Simulation summary

Si substituting for Al in Cd4Al6O12Te (I-43m) (1 in 12) was studied in DFT-r2SCAN (remark: doubtful), where its substitution energy equals 1.52 eV.